First-principles data

1. ScCo4Al8 (I4/mmm), neutral Al vacancy (next to 5 Al, 4 Co and 1 Sc), 26-atom cell: DFT-r2SCAN avg. 1NN radial relaxation around the defect (+ outward, − inward) -0.017 Å, maximum host-atom displacement Δr_max 0.259 Å
2. Au4Ag3Al (P4/mmm), neutral Au vacancy (12-fold site), 32-atom cell: DFT-r2SCAN avg. 1NN radial relaxation around the defect (+ outward, − inward) -0.038 Å, maximum host-atom displacement Δr_max 0.061 Å
3. Co2GeLa5 (No. 69), V(La)⁰ center (14-fold site), 32-atom simulation cell: DFT-r2SCAN avg. 1NN radial relaxation around the defect (+ outward, − inward) -0.059 Å, maximum host-atom displacement Δr_max 0.906 Å
4. GaMn4Ta (No. 216), V(Ga)⁰ center, 24-atom simulation cell: DFT-r2SCAN avg. 1NN radial relaxation around the defect (+ outward, − inward) -0.025 Å, maximum host-atom displacement Δr_max 0.053 Å